Calculations on CuRuNb2 [Fm-3m, #225] with LDA yield a volume of 15 A^3/atom.

Calculations on palladium diantimonide (PdSb2) [Pnnm, #58] with LDA yield a DOS within ~0.2 eV of EF of 0.426 states/eV per atom.

With r²SCAN, we obtain for thallium cobalt trichloride (TlCoCl3) [P63/mmc, #194] (-2.4% (10-10) biaxial strain, out-of-plane dimension fixed) (remark: doubtful: the cells may be in different spin or electronic states, so their differences needn't come from the stated change; without LO-TO splitting) a highest Γ-point phonon frequency of 301 cm⁻¹.

Calculations on KHBr2 [R-3m] (-3.6% uniaxial strain along [1-100], other dimensions held) with vdW-DF-cx yield a computed band gap Eg of 5.0 eV.

With r²SCAN, we obtain for ZnIn6GeN8 [P-42m, #111] a volume of 15 A^3/atom.

Calculations on KCsSb2SSe3 [P1, #1] (-1.5% (001) biaxial strain) with r2SCAN+D3(BJ)-ATM yield a one-third of the trace of the high-frequency dielectric tensor of 5.222 and an isotropically averaged refractive index n(λ → ∞) of 2.285.

With r2SCAN+D3(BJ), we obtain for ZnVBr4 [C2/m, #12] (remark: not the ground state) a volume of 25 A^3/atom.

With MACE-MPA-0 (machine-learned potential), we obtain for Sn2GaMn6Si3 [Cmmm, #65] an elastic Debye temperature θD of 302.2 K.

Calculations on In3PS3 [Cm, #8] with PBEsol yield a min. optical phonon freq. at Γ (imag. as negative) of 34.60 cm⁻¹.

Calculations on K5H4Br [Immm] with PBEsol yield a transverse sound velocity vt of the polycrystalline aggregate of 2.296 km s⁻¹ and an elastic Debye temperature θD of 257.0 K.

Calculations on TiLi2Na2O4 [C2/m, #12] with r²SCAN yield a volume of 11 A^3/atom.

Calculations on IrClBr3 [Cc, #9] with rVV10 yield a computed band gap Eg of 0.0 eV.